Calculations on CH₂CO* → CH₂C* + O* on Mo(321) with RPBE//rev-vdW-DF2 yield an activation barrier from the adsorbed reactant of 0.37 eV and an energy of the transition state relative to the gas-phase reactant of -1.55 eV.

Calculations on a free pair of neutral molybdenum and silver atoms (lowest unrestricted SCF solution located) with scalar-relativistic CCSD(T) (remark: unlike r2SCAN's) yield a net number of unpaired spins (0.7 Å apart) of 5, a net number of unpaired spins (1.2 Å apart) of 1, a net number of unpaired spins (1.3 Å apart) of 1 and a net number of unpaired spins (1.4 Å apart) of 1.

Calculations on gaseous MoO(Me-amd)2⁺ (doublet, cation of: bis(N,N'-dimethylacetamidinato)oxomolybdenum) with ωB97X-D3(BJ) yield a Mo-O distance of 1.638 Å, a Mo-N distance (center to ligand) of 2.073 Å, a smallest N-Mo-N angle of 63 degrees, a largest N-Mo-N angle of 135 degrees, a smallest N-Mo-O angle of 112 degrees and a largest N-Mo-O angle of 113 degrees.

Calculations on an O atom (bonded to 3 In at 2.03 to 2.10 Å) in amorphous 1:4:1 indium-gallium-zinc oxide (quenched structure 2, no defects) with r²SCAN (remark: such values missed their lab check; a learned potential made the glass) yield a quadrupole coupling C_Q of ¹⁷O of 6.25 MHz and a field-gradient asymmetry η of 0.20.

With HSE06, we obtain for interstitial H near the Si₃N₄/Al₀.₂₅Ga₀.₇₅N interfaces on both polar faces (3.6 Å into the Al0.25Ga0.75N from interface 1, the metal face, (0001), of Al0.25Ga0.75N against Si3N4, bonded to 1 N at charge +1, bonded to 1 Al + 2 Ga at charge -1) (remark: one site in one model; shallow levels aren't counted; its depth differs with its charge) a stable charge with the Fermi level at the VBM of Al0.25Ga0.75N of 1 e and a stable charge with the Fermi level at the CBM of Al0.25Ga0.75N of -1 e.

Calculations on Ir (fcc) sigma-9 (114)[11̄0] symmetric tilt boundary containing Mn (lowest-energy site, one solute atom per 1.25 nm²) with r²SCAN yield a shortest Mn-Ir distance from the solute of 2.66 Å, a Bader charge of the Mn solute of 1.06 e, a Hirshfeld magnetic moment of the Mn solute of 3.83 μB and a Voronoi volume of the Mn solute of 16.2 Å³.

Calculations on the point defect Bᵢ in m-hafnium(IV) oxide (charge +1, C1 symmetry, local vibrational mode: the highest of 2) with PBEsol at r²SCAN's lattice (remark: its lab check passed, but had no case like this) yield a harmonic wavenumber of 1038 cm-1.

Calculations on the gas-phase abstraction In(CH3)3 + CH3 → In(CH2)(CH3)2 + CH4 with r²SCAN-D4//ωB97X-D3(BJ) yield a reaction enthalpy at 298 K of -18.4 kJ/mol.